Calculated properties

compound, space group, method, net spin moment [μB per atom]
SrY2Te4, P2/m, r²SCAN+rVV10, 0.0